Calculated properties

wurtzite-phase Al$_{0.75}$Y$_{0.25}$N (0001) layer between two grounded Co (0001) contacts, 8 cation layers thick, ordered alloy with zigzag minority-cation chains, hcp Co strained to match the film, single domain, abrupt interfaces by PBEsol on r2SCAN+rVV10 geometries (remark: the same calculation in HSE06 missed its lab check) => electron barrier Φ$_{e}$ at the interface with negative bound polarization charge 1.09 eV, Φ$_{n}$ (P pointing toward the interface) 1.34 eV, Schottky barrier for holes Φ$_{Bp}$ (P away from the contact) 1.63 eV, φ$_{Bp}$ at the interface where P points from the film into the electrode 1.38 eV
TiSi2 [Cmcm], randomly placed interstitial O atoms, 3.0 per 100 lattice sites, begun on the site that a later DFT search found by DFT (PBEsol) => root-mean-square displacement of atoms from their ideal lattice positions 0.09 Å, ε$_{max}$, largest principal strain against the volume-matched perfect crystal, in any cell, ±2 pp 0.4 %, average number of Si neighbors per interstitial atom 2.1, average number of Ti neighbors per interstitial atom 1.9
4H-SiC(0001), with one OH on each top Si atom, band of the bend of OH bonded to Hf and Si (2 modes per cell) at the reacting site after the step O-H* + HfCl4 → O-HfCl3* + HCl, 1.0 nm² cell by DFT (PBEsol) (remark: not checked against measurements; an idealized termination; the product may have lower forms) => I$_{IR}$ per cell (E ⊥ surface) 150 km/mol
Ge(100)-(2×1), with one H on each dimer atom, after replacing 6.3 H per nm² by Cl, 1.28 nm² cell by rev-vdW-DF2//r2SCAN+rVV10 (remark: r2SCAN+rVV10 missed its lab check on level shifts) => modification-induced vacuum level shift, measured against the potential deep inside the slab 1.48 eV
indium gallium oxide (amorphous, 3 In per 1 Ga), In atom (neighbours O at 2.12, 2.15, 2.18, 2.26 and 2.34 Å; H at 1.90 Å; nearest metal In at 3.22 Å; 1.9 Å from the defect) at two interstitial H from a split H2 (charge 0; as one H on metal and a hydroxyl; the metals nearest to either H are In at 1.9 Å, In at 2.4 Å, Ga at 2.4 Å, In at 2.5 Å and In at 2.9 Å) by DFT (r2SCAN) (remark: such values missed their lab check, which had only other elements; a learned potential made the glass) => ¹¹⁵In NMR quadrupolar coupling parameter C_Q 106 MHz, quadrupolar asymmetry parameter η$_{Q}$ 0.47
wurtzite aluminium nitride, Al-site Cr, charge -2, spin 5/2, about C3v symmetry, nucleus: Cr with 4 N at 2.13 to 2.15 Å, part of the defect and with the most spin by DD-PBE0 on HSE06 geometries (remark: transition-metal guests' couplings missed their lab check; the orbital term is left out, and may be large) => A$_{iso}$(⁵³Cr) 19.8 MHz, b(⁵³Cr) (hyperfine convention A∥ = a$_{iso}$ + 2b) -0.13 MHz
(101)-oriented α-cristobalite SiO$_{2}$ with surface concentrations of 2.4 × 10¹⁴ OSi(CH3)3/cm² and 2.4 × 10¹⁴ OH/cm², N atom (in a molecule with no bond to the surface; bonded to H, C and N; donating an H bond to O) of intact adsorbed 1,2,4-triazole, areal coverage of 0.61 per square nanometer by r2SCAN on r2SCAN+rVV10 geometries (remark: one of several forms of this termination) => ground-state Bader charge of N -0.90 e, Bader charge of N with the core hole (hole charge included) -0.97 e, gain in QTAIM electron population of the adsorbate due to the core hole (exaggerates the charge transfer) 0.11
bare monoclinic HfO2(001), Cl atom (bonded to Ti, and to Hf of the surface) of intact adsorbed TiCl4, coverage 0.95 per nm² by HSE06 ΔSCF on r2SCAN+rVV10 geometries (remark: not checked against measurements; the surface is metastable, as it has a lower form; at best metastable, as a reacted form is lower) => Cl 2p3/2 XPS chemical shift referenced to the Cl atom bonded to Ti in the free TiCl$_{4}$ molecule -1.09 eV
rocksalt magnesium monoxide, O-site F neighboring O-site F, charge +1, spin 1/2, about D2h symmetry, nucleus: Mg with 5 O at 2.04 to 2.10 Å and 1 F at 2.19 Å, 3.09 Å from the atom with the most spin, mean of 4 alike by DD-PBE0 on HSE06 geometries (remark: this charge is never the stable one) => magnesium-25 quadrupole coupling constant eQV_zz/h 5.14 MHz, Voronoi atomic spin population ρ 0.020 electrons
V_O + 2H defect close to the Al$_{2}$O$_{3}$/GaN(0001) interface, a-Al$_{2}$O$_{3}$/GaN(0001) Ga-face, interface 1, 0.8 Å into the a-Al$_{2}$O$_{3}$ by HISS (remark: one site in one model; a lower structure may be missing; not checked against measurements) => energy change upon passivation, with atoms supplied by or released as H$_{2}$ molecules and the Fermi energy at the center of the GaN bandgap (negative when exothermic) -0.71 eV
bixbyite diindium trioxide, In-site Hf neighboring the F interstitial, charge 0, on the In site with 6 O at 2.13 to 2.23 Å, atom: Hf with 6 O at 2.06 to 2.19 Å and 1 F at 2.10 Å, part of the defect by PBEsol ΔSCF on r2SCAN geometries (remark: such values missed their lab check, which had only other elements; the frozen core may make Hf's shifts 10 to 20% too large) => Hf 4f BE shift referenced to the hafnium-on-indium defect with charge +1 -0.33 eV
Ir [Fm-3m], kink in the B step (close-packed, with a triangular microfacet) on the (111) surface, unreconstructed, from the vicinal (17 19 9) surface with kinks 12.2 Å apart and terraces 7.8 Å wide by LDA on rescaled PBEsol geometries (remark: the same calculation in r2SCAN+rVV10 missed its lab check; not converged with the slab's thickness or the k-mesh) => kink creation energy 370 meV, average thermal kink spacing estimated at 25 °C for non-interacting kinks 250000 nm, average thermal kink spacing estimated at 200 °C for non-interacting kinks 1200 nm, average thermal kink spacing estimated at 400 °C for non-interacting kinks 81 nm
the reaction Ni(EtCp)2* → Ni(EtCp)* + (EtCp)* on Al/Ni-terminated NiAl(110) precovered with 12.2 Al per nm², 1.64 nm² cell by r2SCAN+rVV10//rev-vdW-DF2 (remark: the same calculation in rev-vdW-DF2 missed its lab check on clean surfaces' barriers; DFT didn't follow the whole path) => E$_{TS}$ − E$_{IS}$, with the adsorbed reactant as initial state 0.68 eV, E$_{TS}$ relative to the gas-phase reactant -0.69 eV
amorphous GeS2, reaction S-S + CH3OH → S-OCH3 + H-S of one molecule with one S-S bond, at one 2.06 Å bond picked as typical, with the attacked S bonded to 1 S and 1 Ge, and the leaving S to 2 S at an angle of 107° to the bond, at the transition state by r2SCAN+rVV10 (remark: a learned potential made the glass) => imaginary frequency ω$_{i}$ of the unstable mode in an otherwise rigid glass 222 cm^-1, interatomic distance between the attacked and leaving sulfur atoms 2.05 Å, interatomic distance from the attacked S center to the O of the reacting molecule 2.40 Å, interatomic distance between the reacting molecule's O and the migrating H 1.93 Å, distance between the leaving-group sulfur and the transferring hydrogen 1.43 Å
triniobium aluminide [Pm$\bar{3}$n, no. 223], antisite mixing between the sublattices, degree of long-range order η = 0.00, 1 for perfect order, 0 for a random alloy by DFT (PBEsol) => root-mean-square displacement of atoms from their ideal lattice positions 0.17 Å, ε$_{max}$, largest principal strain against the volume-matched perfect crystal, in any cell, ±2 pp 2.6 %
gaseous RuH2Cl2, name: dichlorodihydridoruthenium by binary-encounter-Bethe (BEB) theory on Hartree-Fock orbitals with an ωB97M-V threshold (remark: not checked against measurements) => Maxwellian electron-impact ionization rate coefficient at T$_{e}$ = 2 eV 1.6e-16 m³/s, Maxwellian electron-impact ionization rate coefficient at T$_{e}$ = 3 eV 1.7e-15 m³/s
Si(100)-(2×1) surface with every surface dimer terminated by one Cl per atom, etch step (*Si)GeCl3 + HCl(g) → *SiH + GeCl4(g) (HCl breaking the last Ge-Si back bond; once the site has reacted with 2 Cl2; Ge in place of the reacting Si atom), 1.18 nm² supercell by RPBE//r2SCAN+rVV10 (remark: r2SCAN+rVV10 missed its lab check on barriers; includes the strain of a crowded layer) => energy of the transition state relative to the isolated reactants -0.17 eV, activation energy of the reverse reaction, measured from the adsorbed products 3.36 eV
zinc blende GaN co-doped with 25% Mg and 8.33% Mo on the cation sites, fully relaxed, single Ga$_{32}$Mg$_{12}$Mo$_{4}$N$_{48}$ SQS by r2SCAN+rVV10 => mean Bader charge on Ga atoms 1.63 e, mean Bader charge on Mg atoms 1.69 e, mean Bader charge on Mo atoms 2.25 e, mean Bader charge on N atoms -1.70 e
monoclinic zirconium(IV) oxide, Zr-site Ga neighboring Zr-site Nb, charge +1, spin 1/2, about C1 symmetry, nucleus: O with 1 Ga at 2.15 Å and 2 Zr at 2.27 to 2.31 Å, with the most spin by DD-PBE0 on HSE06 geometries (remark: a lower, rearranged state exists) => ¹⁷O A$_{iso}$ -45.2 MHz, axial component of the ¹⁷O hyperfine tensor, (A∥ − A$_{iso}$)/2 -127 MHz, nuclear quadrupole coupling constant of ¹⁷O -14.2 MHz, Voronoi atomic spin population ρ 0.872 electrons
alpha-Al2O3 [R-3c], La on Al's site next to interstitial O, charge +1, spin 1/2, about C1 symmetry, nucleus: Al with 6 O at 1.77 to 1.96 Å, 1.78 Å from the atom with the most spin by hybrid DFT (HSE06) => quadrupole coupling constant C$_{Q}$(²⁷Al) -9.63 MHz, electric field gradient asymmetry parameter 0.25, Voronoi atomic spin population ρ -0.004 electrons, s contribution to the site's PAW-sphere spin magnetisation -0.002 electrons, l = 1 component of the spin population in the atom's PAW sphere -0.003 electrons
beta-Ga2O3 [C2/m], N on O's site next to a vacancy of O, on the O site with 4 Ga neighbours at a mean 2.01 Å and the O site with 3 Ga neighbours at a mean 1.87 Å, net spin 1 μB at charge 0 and 0 μB at charge -1, in a metastable form at charge 0 by HISS (remark: one charge is never the lowest (negative U); this method missed its lab check) => acceptor ionization energy (0/1−) 2.99 eV, (0/1−) thermodynamic transition level below the conduction band edge 2.40 eV
O-vacancy defect in a-In-Si-Zn-O of metal composition In:Si:Zn = 3:1:2 (atomic), E$_{F}$ = E$_{CBM}$, μ = ½E(O$_{2}$) by HISS (remark: a learned potential made the glass; not checked against measurements) => site-to-site standard deviation of the formation energy in charge state +2 0.69 eV
an O vacancy near the interface of orthorhombic Hf0.5Zr0.5O2(100) on amorphous Al2O3, 0.8 Å into the orthorhombic Hf0.5Zr0.5O2 from interface 1, at a site bonded to 1 Al + 1 Hf + 1 Zr by hybrid DFT (HSE06) (remark: one site in one model) => net magnetic moment (spin only) in charge state +2 0.00 μB, min. Al-Hf distance across vacancy (charge state +2) 3.25 Å
the reaction Si2H6* → SiH3SiH2* + H* on Mo(321) precovered with 10.8 F per nm², 1.11 nm² cell by rev-vdW-DF2 (remark: this method missed its lab check on clean surfaces' barriers; an adsorbate has partly split; an adsorbed state may be short-lived; it may split as it lands; the saddle is mainly another motion than the bond's breaking) => E$_{TS}$ − E$_{IS}$, with the adsorbed reactant as initial state 0.08 eV
gaseous Co(NCMe), name: (acetonitrile)cobalt by ωB97M-V//ωB97X-D3(BJ) (remark: not checked against measurements; a ground state's spin is unsure; spin-contaminated) => adiabatic ionization energy 5.40 eV
gallium zinc oxide (amorphous, 5 Ga per 1 Zn), Ga atom (bonded to 4 O; 2.89 Å from the defect) at interstitial H (charge -1; as a hydroxyl; nearest metals Ga at 2.4 Å, Ga at 2.5 Å, Ga at 2.5 Å, Ga at 2.7 Å and Ga at 2.9 Å) by DFT (r2SCAN) (remark: such values missed their lab check; a learned potential made the glass; metals trap two of the electrons; includes a lasting rearrangement of the glass) => ⁷¹Ga quadrupole coupling C_Q (eQV_zz/h) 12.3 MHz, quadrupolar asymmetry parameter η$_{Q}$ 0.38
2L WSSe (SWSe–SeWS, AbA BcB stacking), biaxially strained by +4%, stacking written from the bottom layer up, anion sites capitalized by DFT-LDA (remark: not checked against measurements) => E$_{VBM}$ − E$_{vac}$ (top side) -5.639 eV, conduction-band minimum (CBM) measured from the upper-surface vacuum level -4.887 eV
gaseous GaMePh, name: methyl(phenyl)gallium by binary-encounter-Bethe (BEB) theory on G0W0 levels//ωB97X-D3(BJ) (remark: not checked against measurements) => electron-impact total ionization cross section (TICS) at 8 eV 0.132 Å², electron-impact total ionization cross section (TICS) at 10 eV 0.762 Å², electron-impact total ionization cross section (TICS) at 12 eV 1.98 Å², electron-impact total ionization cross section (TICS) at 15 eV 4.40 Å², electron-impact total ionization cross section (TICS) at 20 eV 9.00 Å², electron-impact total ionization cross section (TICS) at 30 eV 15.3 Å²
GaP [F-43m], interstitial H at the P core of the 30° Shockley partial, Burgers vector 1/6⟨112⟩, line along ⟨110⟩, glide plane (111), core structure: glide set, with its core atoms paired along the line, one defect per 15.4 Å of line by HSE06 on r2SCAN geometries (remark: not checked against measurements; includes the potential of a charged line, which depends on the cell) => +1/-1 charge-state transition energy at the dislocation core, referenced to the bulk valence band edge 0.40 eV
N$_{2}$H$_{4}$* decomposition to 2 NH$_{2}$* on the (111) surface of rhodium already carrying 1.9 cyclopentadienyl (Cp) groups per square nanometer, supercell area of 1.57 nm² by rev-vdW-DF2 (remark: this method missed its lab check on clean surfaces' barriers) => E$_{TS}$ − E$_{IS}$, with the adsorbed reactant as initial state 0.41 eV, E$_{a}$ of the reverse step, with the products adsorbed apart as the reference 1.73 eV
wurtzite Al$_{0.67}$Sc$_{0.33}$N(0001) film sandwiched between Ti-terminated TiN(111) electrodes under short-circuit conditions, 8 cation planes thick, ordered alloy with zigzag chains of the rarer cation, rock-salt TiN strained to fit the film, abrupt single-domain model, with Sc in place of all the outermost cations at its top interface, polarized toward the top interface, planes counted from the interface that the polarization points away from by r2SCAN+rVV10 (remark: not checked against measurements; the electrode is strained by up to 5.6%) => average cation Bader charge in cation layer 1 2.14 e, average cation Bader charge in cation layer 2 2.23 e, average cation Bader charge in cation layer 3 2.23 e, average cation Bader charge in cation layer 4 2.23 e, average cation Bader charge in cation layer 5 2.23 e, average cation Bader charge in cation layer 6 2.22 e
AuAl [P2$_{1}$/m, no. 11], Cl interstitial, displacing one gold atom from its site, cell setting with β = 92° by RPBE (remark: not checked against measurements; a lower pair with a displaced host atom isn't counted; may depend on the cell's size) => formation energy relative to the most stable Cl site in the extreme Au-rich limit, where a native defect has zero formation energy 0.93 eV, formation energy relative to the most stable Cl site in the extreme Al-rich limit, where a native defect has zero formation energy 1.79 eV, ΔE$_{f}$ relative to the most stable Cl site (midpoint chemical potentials) 1.36 eV